Computed values

According to ωB97X-D3(BJ), gaseous GeF3(OH) (name: trifluoro(hydroxy)germane) has a centre-to-ligand Ge–F distance of 1.707 angstrom, a Ge-O internuclear distance of 1.731 angstrom, a smallest F–Ge–F bond angle of 106 degrees, a ∠(F–Ge–F)_max of 109 degrees, a minimum bond angle θ(F–Ge–O) of 108 degrees and a maximum bond angle θ(F-Ge-O) of 113 degrees.

According to RPBE ΔSCF on r2SCAN+rVV10 geometries, an O atom (in C5MoO5; bonded to C; one of 3 alike) of reacted Mo(CO)6 (split into C5MoO5 (on W) and CO (on W)) on uncovered (110) face of tungsten (adsorption density 0.88 nm⁻²) (remark: its lab check passed, but had no case like this; other products may be lower) has a BE(O 1s) relative to the Fermi edge with single-line experimental calibration of 532.24 eV.

At the r2SCAN level, an O vacancy with added H near the interface of amorphous Al2O3 on bixbyite In2O3(001) (7.3 Å into the bixbyite In2O3 from interface 1) (remark: one site in one model; one charge is only metastable; the passivant doesn't stay bonded at the defect; its depth differs with its charge; the same calculation in HSE06 missed its lab check) shows a charge-transition level (+3/+2) above the valence band edge of bixbyite In₂O₃ of 2.34 eV.

At the HSE06 on r2SCAN geometries level, an O atom (bonded to 1 In and 3 Zn; 2.87 Å from the defect) at an O vacancy (charge 0; the missing O was bonded to 1 In and 3 Zn; nearest metals In at 1.7 Å, Zn at 1.8 Å, Zn at 1.9 Å, Zn at 2.3 Å and Zn at 3.4 Å) in a-In-Zn-O (cation ratio In:Zn = 1:3) (remark: such values missed their lab check; a learned potential made the glass) shows a C_Q(¹⁷O) of -2.28 MHz.

At the DLPNO-CCSD(T)/CBS//B3LYP-D4 plus ωB97M-V/SMD solvation level, aqueous-phase Si–N bond breaking by HCl in silicon nitride modeled by the Si(NH₂)₂(OH)-NHSiH₃ cluster (with 3 extra water molecules treated explicitly, 1 mol L⁻¹ preassembled etchant, via an associative pathway) (remark: this method missed its lab check) shows a ΔG of the reactant complex vs. separated reactants (25 °C) of -36.2 kJ/mol, a G_rel of the 1st TS (Si–O formation with 3-fold H transfer, 25 °C, separated reactants as reference) of 30.9 kJ/mol, a Gibbs free energy of the first intermediate (adduct) relative to the separated reactants at 25 °C of -89.8 kJ/mol, a free energy at 25 °C of the second activated complex (3 hydrogen transfers) relative to the sum of the individual reactant free energies of 10.1 kJ/mol, a second-intermediate free energy referenced to the free reactants (adduct, 25 °C) of -54.9 kJ/mol and a Gibbs free energy of TS3 (Si-Cl bond formation) relative to the separated reactants at 25 °C of 20.9 kJ/mol.

At the RPBE//rev-vdW-DF2 level, splitting of CHCHC* into CHC* and CH* on the (111) face of rhodium with preadsorbed iodine at 4.0 × 10¹⁴ cm⁻² (periodic surface cell of 1.01 square nanometres) (remark: not checked against measurements) shows a Δ_rE for separately adsorbed species of 0.30 eV.

According to CCSD(T)//ωB97X-D3(BJ), the gas-phase dissociative ionization e⁻ + GeCl3(OH) → GeCl3 + OH⁺ + 2 e⁻ (remark: not checked against measurements) has a reaction threshold energy from thermochemistry at 0 K of 17.20 eV.

At the r2SCAN+rVV10//rev-vdW-DF2 level, CF₃CHCHC(CF₃)O(ads) → CF₃CCHC(CF₃)O(ads) + H(ads) on Al-terminated θ-phase CuAl₂(001) (remark: not checked against measurements; the surface itself rearranges) shows a Δ_rE for separately adsorbed species of 0.77 eV.

According to rev-vdW-DF2, cyclo[CCCCHCHCH] adsorbed on Al-terminated Al3Ti(110) has an adsorbate net charge from Bader charge analysis of -2.75 e, an adsorption-induced work function shift Δφ for a surface area of 1.4 nm² per adsorbate of -0.33 eV and a highest harmonic wavenumber of the adsorbate of 3088 cm-1.

According to PBEsol, Y2Ni2Sn (Immm) (r2SCAN structure, axes a < b < c) has a ⟨v_F⟩ of 3.99 ×10⁵ m/s.

At the PBE0-D3(BJ) level, gaseous Ni(CO)3(PMe3) shows a molecular dipole moment of 4.60 D, an E_HOMO of -6.34 eV, a theoretical energy difference between the LUMO and the HOMO of 5.85 eV, a zero-point vibrational energy of 364.9 kJ/mol, a standard molar entropy S°_m(298 K) of 507 J/(mol K) and a harmonic IR peak position of the most intense band of 2097 cm-1.

According to rev-vdW-DF2 with spin-orbit coupling, AbA-BcB-AbA-BcB-stacked 4-layer WS₂ (stacking notation starts at the bottom, capitals mark anions) (remark: not checked against measurements) has a Γ-point valence band edge referenced to the upper vacuum level of -5.402 eV, a fraction of the VBM state localized on layer 1 from the bottom of 11 %, a fraction of the VBM state localized on layer 2 from the bottom of 43 %, a fraction of the VBM state localized on layer 3 from the bottom of 36 %, a fraction of the VBM state localized on layer 4 from the bottom of 10 % and a conduction band edge E_c at 0.53 of the Γ–K distance from the zone center, relative to the vacuum level on the upper side of -4.404 eV.

According to r2SCAN, an O atom (bonded to 1 In, 1 Ga and 1 Zn; 2.90 Å from the defect) at an O vacancy holding one H (charge +1; as H on metal; the missing O was bonded to 2 In, 1 Ga and 1 Zn; nearest metals Ga at 1.7 Å, Zn at 2.0 Å, In at 2.6 Å, In at 2.9 Å and Ga at 3.2 Å) in underdense amorphous InGaZnO₄ of density 5.53 g/cm³ (remark: such values missed their lab check; a learned potential made the glass) has a C_Q(¹⁷O) of 5.68 MHz and an EFG asymmetry parameter η of 0.35.

At the r2SCAN with HSE06 band edges level, a Cl dopant on an As site in cubic aluminum arsenide shows a charge-state transition level (2+/0) referenced to the VBM of 1.49 eV and a charge-state transition level (2+/0) under the CBM of 0.60 eV.

At the transition-state theory on HSE06-D3(BJ)//r2SCAN+rVV10 level, the reaction O-H* + Ru(tmm)(CO)3 → O-Ru(CO)3(tmm·H)* (Ru(tmm)(CO)3 = tricarbonyl(trimethylenemethane)ruthenium) on a-Al₂O₃ slab with 7.2 surface OH per nm² (1.11 nm² supercell, gas pressure 10 Pa) (remark: r2SCAN+rVV10 missed its lab check on sticking probabilities; a lower path may exist; one patch of a glass that a learned potential made; the product can fall back, so it assumes a further step that takes 1 s; the slab has a lower form; with estimated vibrations) shows a log₁₀ of the net reaction rate per surface site (s⁻¹) at 150 °C, side reactions ignored of -10.8, a log₁₀ of the net reaction rate per surface site (s⁻¹) at 250 °C, side reactions ignored of -11.4, a log₁₀ of the net reaction rate per surface site (s⁻¹) at 350 °C, side reactions ignored of -11.8 and a log₁₀ of the net reaction rate per surface site (s⁻¹) at 450 °C, side reactions ignored of -12.1.

According to HSE06 on r2SCAN geometries, the recoil ejection of Cl from the surface of β-Si3N4(0001) with 6.0 Cl and 6.0 NH per nm² (PKA: outermost Cl with 1 Cl–Si bond to the surface, direction: outward normal, cell: 1.50 nm², temperature: 0 K) (remark: not checked against measurements) has a rigid dissociation energy for loss of neutral Cl (no atoms relaxed) of 4.79 eV.